Calculated properties

At the r2SCAN-D4/SMD//B3LYP-D4 level, the hydrolytic cleavage in water of the silicon–fluorine bond on a halogen-etched silicon surface modeled as a Si(SiH3)3–F cluster (6 additional explicit water molecules, pure water, associative pathway, not the lowest one found) (remark: this method missed its lab check; rough, as a constrained structure stands in for a saddle) shows a Gibbs free energy barrier at 25 °C (largest rise from the reactants or any preceding minimum) of 50.9 kJ/mol.
At the RPBE//r2SCAN+rVV10 level, the etch step (*NH)(*O)SiF2 + HF(g) + HF(g) → (*NH)SiF3 + *OH + HF(g) (HF breaking the Si-O back bond, with a second HF as the proton's relay; once the site has reacted with 1 HF) on amorphous Si2N2O with 1.7 NH2, 3.4 OH and 3.4 NH per nm² (at the Si that starts bonded to F at 1.58, F at 1.60, O at 1.62 and N at 1.68 Å, whose 1.62 Å bond breaks, 1.18 nm² cell) (remark: not checked against measurements; a proton is already shared or passed in the adsorbed state; one patch of a glass that a learned potential made; one site of one small amorphous model; the surface is metastable, as it has a lower form) shows a total binding energy of the two coadsorbed reactants relative to the free molecules and surface (negative if bound) of -1.04 eV.
According to r2SCAN, V_OH defect (one H inside an O vacancy) in amorphous SnO2 (Sn–H–Sn bridge in charge state +1, bonds of 1.80 and 2.07 Å, min. H···O separation 2.58 Å) (remark: a learned potential made the glass; this method's wavenumbers just missed their lab check) has a highest harmonic vibrational frequency of H of 1624 cm^-1 and a Bader charge of the hydrogen atom of -0.46 e.
According to r2SCAN+rVV10, the band of the symmetric C-H stretch of CH2 bonded to C and N (2 modes per cell) at the reacting site after the step O-H* + SiMe3(NEt2) → O-SiMe2(NEt2)* + CH4 on amorphous SiO2 with 4.1 OH/nm² (simulation cell of 1.5 nm²) (remark: such values missed their lab check in r2SCAN+rVV10; one small patch, and a learned potential made the glass; the product may have lower forms) has a harmonic vibrational frequency of the band's lowest mode of 2997 cm^-1 and an ω_harm (highest mode of the band) of 3002 cm^-1.
At the PBEsol ΔSCF on r2SCAN geometries level, As on Si's site next to Si on C's site in 4H-SiC in P63mc (4H polytype, charge -1, on the C site with 4 Si at 1.88 to 1.90 Å and the Si site with 4 C at 1.88 to 1.89 Å, atom: Si with 3 Si at 2.17 to 2.19 Å and 1 As at 2.23 Å, part of the defect) (remark: such values missed their lab check; the frozen core may make Si's shifts 10 to 20% too large) shows a Si 2p BE shift referenced to the mean over Si sites in the pristine host of -2.56 eV.
At the ωB97M-V/SMD//B3LYP-D4 level, the aqueous ScCl2(H2O)-NHSc(OH)2(H2O) + HF2⁻ reaction (Sc–N cleavage, ScN cluster model) (plus 3 explicit H2O, etchant conc. 1 M, route beginning with attachment of the incoming group to the metal) (remark: this method missed its lab check; the change with temperature is unreliable; rough, as its top isn't a saddle; the metal has fewer neighbors than in many solids, so may react far more easily than its film; the metal may hold too few waters; ωB97M-V's barriers on metals are below measured ones; forms with a further bridge, which can be much lower, were left out) shows a Gibbs free energy barrier at 80 °C (largest rise from the reactants or any preceding minimum) of 61.2 kJ/mol and a log10 of the reaction rate per bond in 1/s from the Eyring equation at 80 °C with 1 M etchant of 3.8.
At the r2SCAN+rVV10 level, sphalerite-type GaN with Ca and Sn occupying 25% and 25% of the cation sublattice, respectively (0 GPa, Ga24Ca12Sn12N48 quasirandom supercell, single configuration) shows an ECN(N) of 3.5 and an average length of bonds to N of 2.029 Å.
At the r2SCAN on HSE06 geometries level, Be_i in diamond cubic silicon (charge +1, spin 1/2, about D3d symmetry, nucleus: Si with 4 Si at 2.35 to 2.36 Å, 5.25 Å from the atom with the most spin, mean of 6 alike) (remark: the isotropic part lacks core polarization) shows a ²⁹Si Fermi contact term of -9.46 MHz and a b(²⁹Si) (A∥ = a + 2b) of -0.32 MHz.
At the r2SCAN+rVV10 level, the PtSe2 monolayer supported on a polar α-In2Se3-like Al2Se3 monolayer (1×1 on 1×1, polar layer lattice-matched by strain and polarized toward PtSe2, contact on its tetrahedral side) (remark: not checked against measurements) shows an interlayer E_bind of 16.81 meV/Å^2, a vertical distance between the nearest atomic planes of adjacent layers of 3.240 Å, a ΔV (vacuum above minus vacuum below) of 1.818 V and an areal density of electrons transferred from the polar layer to PtSe2 of 4.50 ×10¹² cm⁻².
At the harmonic transition-state theory on RPBE//rev-vdW-DF2 level, *RhCl(PF3)2 → *Rh(PF3)2 + *Cl on CO*-precovered Rh(111), 7.6 CO* nm⁻² (A = 1.57 nm²) (remark: may be too fast, as any rise to the separated fragments isn't counted) shows a log10 of the forward rate constant in s⁻¹ at 200 °C of 10.7, a log10 of the forward rate constant in s⁻¹ at 300 °C of 11.1, a log10 of the forward rate constant in s⁻¹ at 400 °C of 11.3 and a log₁₀ of the reaction probability per gas-surface collision at 300 °C, without blocking by the layer of -9.0.
According to RPBE//rev-vdW-DF2, *CH3CH(CH3)OH → *CH3C(CH3)OH + *H on CO*-precovered Mo(110), 10.7 CO* nm⁻² (A = 1.12 nm²) (remark: the barrier may be too high, as the path starts above the reactants' lowest state; the layer rearranges into a higher form than its reference, and a lower one may exist; the barrier may be too low, as DFT didn't follow the whole path; the reactant is unbound in this method, so this means little) has an E_TS − E_IS, with the adsorbed reactant as initial state of 2.92 eV.
At the HSE06 ΔSCF on r2SCAN+rVV10 geometries level, a surface Ga atom (bonded to 3 As, and to O of the adsorbate; 0.5 Å below the adsorbate-free surface's top heavy atom) beside intact adsorbed H2O on bare (110) face of GaAs (at a coverage of 0.74/nm²) (remark: its lab check passed, but had no case like this; its calibration, in a metal, may not carry over) shows a binding energy E_b of the gallium 2p3/2 level with respect to the vacuum level of the surface without adsorbates (calibrated to one measured line) of 1122.05 eV.
At the RPBE on rescaled r2SCAN geometries level, interstitial F in W2C in P-31m (under 1 bar of F2, if no compound forms) (remark: not checked against measurements) shows a base-10 logarithm of the solid solubility of fluorine at 100 °C in atoms per matrix atom of -13.9, a base-10 logarithm of the solid solubility of fluorine at 400 °C in atoms per matrix atom of -9.6 and a base-10 logarithm of the solid solubility of fluorine at 800 °C in atoms per matrix atom of -7.6.
According to r2SCAN on r2SCAN+rVV10 geometries, a surface O atom (bonded to 2 Al; 3.7 Å below the adsorbate-free surface's top heavy atom) beside reacted EtOH (split into C2H5O (on Al) and H (on O)) on pristine surface of amorphous Al2O3 (at a coverage of 0.90/nm²) (remark: one small patch, and a learned potential made the glass; other products may be lower) has an O Bader charge (ground state) of -1.63 e and a Bader charge on core-ionised O, counting the hole's positive charge of -0.90 e.
According to r2SCAN+rVV10 with PBEsol's Born charges and ε∞, perovskite PbTiO3 with 2 Zr for Ti in 8 formula units (one quasi-random cell, stress-free, space group P4mm, pseudocubic axes a ≤ b ≤ c, single domain at 0 K and fixed strain) (remark: this method missed its lab check; functionals give different forms of the perovskite cell; the cell is polar, so this may be a frozen ferroelectric's response) has an avg. static dielectric constant κ of 90.2, a static dielectric constant ε_0 in the a direction of 124, a static permittivity ε_b of 124 and a static ε_r along c of 22.2.
At the transition-state theory with Eckart tunneling on PW6B95-D3(BJ)//ωB97X-D3(BJ) level, the protolytic elimination of HCl from TaCl3I2 + HI to form TaCl2I3 in the gas phase (remark: the same calculation in ωB97M-V missed its lab check on rates) shows a base-10 logarithm of the limiting high-pressure rate constant k_∞ in cm³ molecule⁻¹ s⁻¹ at 100 °C of -17.2, a base-10 logarithm of the limiting high-pressure rate constant k_∞ in cm³ molecule⁻¹ s⁻¹ at 200 °C of -16.5, a base-10 logarithm of the limiting high-pressure rate constant k_∞ in cm³ molecule⁻¹ s⁻¹ at 300 °C of -16.0 and a base-10 logarithm of the limiting high-pressure rate constant k_∞ in cm³ molecule⁻¹ s⁻¹ at 400 °C of -15.6.
According to r2SCAN, an O atom (bonded to 3 Ga and 1 Zn; 3.25 Å from the defect) at an O vacancy holding two H (charge +2; as one H on metal and a hydroxyl; the missing O was bonded to 3 Ga; nearest metals Ga at 1.9 Å, Ga at 2.0 Å, Ga at 2.1 Å, Zn at 3.0 Å and Ga at 3.1 Å) in amorphous GaZnO_x (Ga/Zn = 5/1) (remark: not checked against measurements; a learned potential made the glass; without the cell's charged background, about 0.2 eV higher per unit of positive charge; with the core hole its sign may differ) has an initial-state chemical shift of the O 1s binding energy from its mean in the defect-free film of -0.06 eV and an initial-state ΔBE(O 1s) vs. the same atom without the defect of 0.10 eV.
According to LAK on r2SCAN geometries, a Zn atom (bonded to 4 O; 2.49 Å from the defect) at an O vacancy (charge +2; the missing O was bonded to 2 In and 2 Zn; nearest metals In at 2.2 Å, Zn at 2.2 Å, In at 2.4 Å, Zn at 2.5 Å and Zn at 3.2 Å) in amorphous In-Zn oxide (In:Zn = 1:5) (remark: such values missed their lab check; a learned potential made the glass; the structure isn't a minimum in HSE06) has an electric quadrupole interaction constant C_Q(⁶⁷Zn) of 24.4 MHz.
At the r2SCAN ΔSCF on r2SCAN+rVV10 geometries level, an O atom (in C11H19O2; bonded to C, and to Cu of the surface; one of 2 alike) of reacted 2,2,6,6-tetramethyl-3,5-heptanedione (enol) (split into C11H19O2 (on Cu) and H (on O)) on bare (111) face of Cu2O (at a coverage of 0.81/nm²) (remark: its lab check passed, but had no case like this; another termination may be more stable; the surface is metastable, as it has a lower form; includes a rearrangement of the slab; other products may be lower; less sure, as electrons probably drifted into a level that the hole pulls down) shows a binding energy E_b of the oxygen 1s level with respect to the vacuum level of the surface without adsorbates (calibrated to one measured line) of 536.81 eV, an O 1s binding energy shift relative to the substrate peak of 1.08 eV and a final-state relaxation term in BE(O 1s) − BE(substrate O 1s) of 1.04 eV.
According to PBEsol, Si diffusion along the coincidence interface of Cu(111) with Si-terminated 3C-SiC(111) (matched at 13:9 surface cells, rotated by 13.9°, SiC strained by -1.4% and -1.4%) (remark: the same calculation in r2SCAN missed its lab check; an idealized interface) has an activation energy Q for diffusion parallel to [-101], incl. any defect formation of 2.08 eV and an activation energy Q for diffusion parallel to [1-21], incl. any defect formation of 2.08 eV.
At the r2SCAN level, an O atom (bonded to 4 In; 2.91 Å from the defect) at an O vacancy holding two H (charge +2; as one H on metal and a hydroxyl; the missing O was bonded to 3 In; nearest metals In at 2.2 Å, In at 2.3 Å, In at 2.4 Å, In at 3.2 Å and In at 3.2 Å) in non-crystalline In2O3 (remark: such values missed their lab check; a learned potential made the glass) shows a C_Q (e²qQ/h) of ¹⁷O of -1.08 MHz and a quadrupolar asymmetry of 0.72.
According to rev-vdW-DF2, CHOH adsorbed on Ru(0001) precovered with 1.3 dmpd per nm² (1.59 nm² cell, dmpd: 2,4-dimethylpentadienyl) (remark: an adsorbed state may be short-lived) has a shortest interfacial C–Ru bond, adsorbate C to surface Ru of 2.06 Å, a shortest interfacial O–Ru bond, adsorbate O to surface Ru of 2.23 Å, a r(C–H) within the adsorbate of 1.10 Å, a r(C–O) within the adsorbate of 1.48 Å and a r(O–H) within the adsorbate of 0.98 Å.
At the r2SCAN level, fluorine diffusing along a symmetric Σ3 (112)[1-10] tilt boundary in FCC iridium (remark: this method missed its lab check) shows a vacancy-mediated migration barrier of substitutional F on Ir sites along [1-10], as an F–vacancy pair of 1.84 eV, a vacancy-mediated migration barrier of substitutional F on Ir sites along [11-1], as an F–vacancy pair of 2.10 eV, a F interstitial migration barrier along [1-10] of 0.95 eV and a F interstitial migration barrier along [11-1] of 2.64 eV.
At the ωB97M-V//ωB97X-D3(BJ) level, gaseous Se(tBu)2 (name: bis(tert-butyl)selenium) shows a vertical ionization potential of 7.77 eV.